First-principles data

formula & symmetry & theory & remark & mean Fe–neighbor distance (4 nearest neighbors) [Å] \\
\hline
orthorhombic FeCoPt$_2$O$_6$ & Cmmm & r²SCAN & - & 2.111 \\
orthorhombic FeCuSb$_2$Te$_2$ & Pmc2$_1$ & GGA-PBEsol & not the ground state & 2.492 \\